Simulation summary

tetragonal NbPO5 (niobium oxyphosphate) [No. 129], Sn-for-Nb substitution, 1 out of 4 by TASK → total spin moment m_s of the cell 1 μB, maximum local spin moment 0.482 μB
gamma-TaNO(001) surface, film 19.2 angstroms in thickness by PBEsol → EA 4.45 eV
BeLa3LuS7 [P63], Sb substituting for S (site 1 of 3), 1 in 14 by r²SCAN → cell length a 10.34 Å, c-axis length 6.352 Å, average nearest-neighbor distance at the doped site 2.375 Å, volume change per atom 3.575 %
tetragonal PdNb2Si2 [No. 127], Ti-for-Nb substitution, 1 out of 12 by r2SCAN+SOC (remark: doubtful: it includes the strain energy of another functional's geometry) → substitution energy -0.50 eV
In5Ga3As8 [R3], Si substituting for Ga, 1 in 6 by r²SCAN → substitution energy 1.19 eV
tetragonal NiTa [No. 129], Mo-for-Ta substitution, 1 out of 16 by PBEsol → substitution energy 0.72 eV
tetragonal Rh2SrSiGe [No. 107], neutral Rh vacancy, supercell size: 25 atoms by PBEsol → D(E) averaged from about 0.4 eV below to about 0.4 eV above E_F 0.377 states/eV per atom
Ga4AlAsSb4 [Cm], neutral Ga vacancy (site 2 of 4), 30-atom cell, from the pure elements by PET-OMAD-S (machine-learned potential) → E_form 2.18 eV
triclinic V2NiF12 [No. 2], isolated sheet, thickness 1 layer by HISS → EA 6.75 eV
tetragonal PdCs2H4(100) surface [No. 136], film 6.1 angstroms in thickness by HSE06 → EA 0.78 eV
orthorhombic Pd2PtSc5 [No. 69] by r²SCAN → D(E) averaged from about 0.4 eV below to about 0.4 eV above E_F 1.031 states/eV per atom
orthorhombic NiPS(100) surface [No. 29], film 10.9 angstroms in thickness by LDA → D(E) averaged from about 0.2 eV below to about 0.2 eV above E_F 0.484 states/eV per atom
tetragonal PdRhLa4 [No. 124] by TM → D(E) averaged from about 0.4 eV below to about 0.4 eV above E_F 1.185 states/eV per atom
rhombohedral ZrHf3Se4H8 [No. 160] by TASK → hole eff. mass (directional harmonic avg.) 1.324 m₀
trigonal InGeGaTe3(11-20) surface [No. 156], film 4.2 angstroms in thickness by WC (remark: doubtful: it includes the strain energy of another functional's geometry) → γ_surf 0.24 J/m2
tetragonal ordered W1.5Mo0.5Cr(110) surface [No. 123], film 8.6 angstroms in thickness by r2SCAN+rVV10 → D(E) averaged from about 0.2 eV below to about 0.2 eV above E_F 0.846 states/eV per atom
triclinic Al2Ga2NP3 [No. 1] by r²SCAN → cell length a 3.663 Å, lattice parameter b 6.368 Å, c-axis length 6.371 Å
Ti4AgAl5 [P4/mmm], (110) surface, 4.0 Å film by HSE06 → electron work function 3.86 eV
tetragonal AuPd4Nb5 [No. 123] by HISS → calculated bandgap energy 0.00 eV
orthorhombic SnPt6Sc8Ge [No. 42] by r²SCAN → D(E) averaged from about 0.4 eV below to about 0.4 eV above E_F 0.637 states/eV per atom, mixing energy relative to Sc4Pt3Ge and Sc4Pt3Sn in the Pmm2 structure 5.647 meV per atom
In5AsSb4 [R-3m], (11-20) surface, 6.3 Å film by PBEsol → electron work function 4.10 eV
MgCdZn8Te10 [P1], neutral Te vacancy (site 9 of 10), 40-atom cell, from the pure elements by r²SCAN → E_form 3.30 eV
rhombohedral Ni8PtCa3 [No. 166], Sr-for-Ca substitution (20-fold site), 1 out of 9 by PBEsol (remark: doubtful: it relaxed to a cell whose proportions differ from the given one's by over 8%) → D(E) averaged from about 0.4 eV below to about 0.4 eV above E_F 1.088 states/eV per atom, degree of spin polarisation around E_F -25.85 %, total spin moment m_s of the cell 7.118 μB, maximum local spin moment 0.380 μB
Ta3Pt [Pm-3n], Al substituting for Pt, 1 in 8 by r²SCAN → substitution energy 0.54 eV